{"compound": "aqueous species Mn(NH₃)(OH)(H₂O)₄²⁺", "system": "octahedral environment, total spin 2", "method": "B3LYP-D4/C-PCM with no outer waters", "largest harmonic wavenumber [cm⁻¹]": 3822}
{"compound": "monocation [Sn(CH₃N₅)(OH)(H₂O)₂]⁺ in water solution", "system": "distorted seesaw, singlet, ligand bound by 1 ring N, protonated at ring N; ligand, in any protonation state: 5-aminotetrazolate", "method": "B3LYP-D4/C-PCM with no outer waters", "largest harmonic wavenumber [cm⁻¹]": 3822}
{"compound": "aqueous [MoO2Cl(OH)(H2O)2]", "system": "distorted octahedral, singlet", "method": "B3LYP-D4/C-PCM with no outer waters", "largest harmonic wavenumber [cm⁻¹]": 3822}
{"compound": "[VO₂F(OH)]⁻(aq)", "system": "singlet with a tetrahedral ligand arrangement", "method": "B3LYP-D4/C-PCM with no outer waters", "largest harmonic wavenumber [cm⁻¹]": 3773}
{"compound": "aqueous [Bi(H2O2)(OH)(H2O)4]²⁺", "system": "distorted pentagonal pyramidal, singlet, ligand bound by 1 OH, protonated at O and coordinated O; ligand, in any protonation state: peroxide", "method": "B3LYP-D4/C-PCM with no outer waters", "largest harmonic wavenumber [cm⁻¹]": 3813}
{"compound": "[Ru(N₂H₄)(H₂O)₅]³⁺ in aqueous solution", "system": "octahedral, doublet, ligand bound by 1 amine N; ligand, in any protonation state: hydrazine", "method": "B3LYP-D4/C-PCM with no outer waters", "largest harmonic wavenumber [cm⁻¹]": 3786}
{"compound": "aqueous [Cu(C3H5O3)(H2O)4]⁺", "system": "octahedral, doublet, ligand bound by 1 alcohol OH and 1 carboxyl O, protonated at coordinated alcohol O; ligand, in any protonation state: L-lactate", "method": "B3LYP-D4/C-PCM with no outer waters", "largest harmonic wavenumber [cm⁻¹]": 3843}
{"compound": "[Si(C₂H₄NO₂)(OH)₄]⁻(aq)", "system": "trigonal bipyramidal, singlet, ligand bound by 1 amine N; ligand, in any protonation state: glycinate", "method": "B3LYP-D4/C-PCM with no outer waters", "largest harmonic wavenumber [cm⁻¹]": 3828}
{"compound": "water-solvated [Ta(NO₃)(OH)₄(H₂O)] complex", "system": "distorted octahedral, singlet, ligand bound by 1 O; ligand, in any protonation state: nitrate", "method": "B3LYP-D4/C-PCM with no outer waters", "largest harmonic wavenumber [cm⁻¹]": 3826}
{"compound": "monocation [ZnBr(H₂O)₅]⁺ in water solution", "system": "singlet with an octahedral ligand arrangement", "method": "B3LYP-D4/C-PCM with no outer waters", "largest harmonic wavenumber [cm⁻¹]": 3829}
{"compound": "[Cr(NH₃)₃(H₂O)₃]³⁺ in aqueous solution", "system": "octahedrally coordinated, quartet spin state", "method": "B3LYP-D4/C-PCM with no outer waters", "largest harmonic wavenumber [cm⁻¹]": 3786}
{"compound": "aqueous species Ni(C₂H₇NO)(H₂O)₄²⁺", "system": "octahedral, triplet, ligand bound by 1 alcohol OH and 1 amine N, protonated at coordinated alcohol O; ligand, in any protonation state: ethanolamine", "method": "B3LYP-D4/C-PCM with no outer waters", "largest harmonic wavenumber [cm⁻¹]": 3828}
{"compound": "water-solvated [CrO₂Cl(OH)] complex", "system": "singlet with a tetrahedral ligand arrangement", "method": "B3LYP-D4/C-PCM with no outer waters", "largest harmonic wavenumber [cm⁻¹]": 3664}
{"compound": "aqueous [In(C4H4O5)(H2O)3]⁺", "system": "octahedral, singlet, ligand bound by 1 alcohol OH and 2 carboxyl O, protonated at coordinated alcohol O; ligand, in any protonation state: L-malate", "method": "B3LYP-D4/C-PCM with no outer waters", "largest harmonic wavenumber [cm⁻¹]": 3789}
{"compound": "monocation [Cu(C₃H₄N₂)(H₂O)₂]⁺ in water solution", "system": "distorted T-shaped, singlet, ligand bound by 1 ring N, protonated at ring N; ligand, in any protonation state: imidazole", "method": "B3LYP-D4/C-PCM with no outer waters", "largest harmonic wavenumber [cm⁻¹]": 3842}
{"compound": "aqueous species In(CH₃N₅)(OH)(H₂O)₄²⁺", "system": "octahedral, singlet, ligand bound by 1 ring N, protonated at ring N; ligand, in any protonation state: 5-aminotetrazolate", "method": "B3LYP-D4/C-PCM with no outer waters", "largest harmonic wavenumber [cm⁻¹]": 3805}
{"compound": "[BiF₅]²⁻(aq)", "system": "distorted square-pyramidal geometry, singlet state", "method": "B3LYP-D4/C-PCM with no outer waters", "largest harmonic wavenumber [cm⁻¹]": 430}
{"compound": "[Co(NH₃)₅(H₂O)]³⁺ in aqueous solution", "system": "singlet with an octahedral ligand arrangement", "method": "B3LYP-D4/C-PCM with no outer waters", "largest harmonic wavenumber [cm⁻¹]": 3788}
{"compound": "aqueous [SnF(H2O)5]³⁺", "system": "octahedral, singlet", "method": "B3LYP-D4/C-PCM with no outer waters", "largest harmonic wavenumber [cm⁻¹]": 3723}
{"compound": "[GeF₄]²⁻(aq)", "system": "disphenoidal, singlet", "method": "B3LYP-D4/C-PCM with no outer waters", "largest harmonic wavenumber [cm⁻¹]": 457}
{"compound": "aqueous [Ti(H3SiO4)(OH)(H2O)4]²⁺", "system": "octahedral, singlet, ligand bound by 1 O, protonated at O ×3; ligand, in any protonation state: silicate", "method": "B3LYP-D4/C-PCM with no outer waters", "largest harmonic wavenumber [cm⁻¹]": 3812}
{"compound": "aqueous [Cd(NH2OH)2(H2O)5]²⁺", "system": "distorted pentagonal bipyramidal, singlet, ligand bound by 1 O on N and 1 amine N, protonated at O on N and amine N; ligand, in any protonation state: hydroxylamine", "method": "B3LYP-D4/C-PCM with no outer waters", "largest harmonic wavenumber [cm⁻¹]": 3838}
{"compound": "[MoCl₅(H₂O)]⁻(aq)", "system": "oct., spin mult. 3", "method": "B3LYP-D4/C-PCM with no outer waters", "largest harmonic wavenumber [cm⁻¹]": 3786}
{"compound": "aqueous [Pt(OH)5(H2O)]⁻", "system": "octahedral, singlet", "method": "B3LYP-D4/C-PCM with no outer waters", "largest harmonic wavenumber [cm⁻¹]": 3781}